DFT results

Within GGA-PBEsol, LaTeF in P-6m2 is found to have an orientationally averaged effective hole mass (harmonic average) of 0.317 m0, an arithmetic mean of the Voigt and Reuss shear moduli of 40.68 GPa, a Young's modulus E in the Hill approximation of 103.7 GPa, an elastic stiffness constant C11 of 138.6 GPa and an elastic stiffness constant C12 of 67.38 GPa.